Crystal	Symmetry	Theory	Remark	Result
K₂SrSiO₄	I4̄2m, tetragonal	GW (G₀W₀@r²SCAN)	-	theoretical band gap 5.50 eV
LaAlB2O6	R-3	r²SCAN	without LO-TO splitting	highest zone-center phonon frequency 1265 cm-1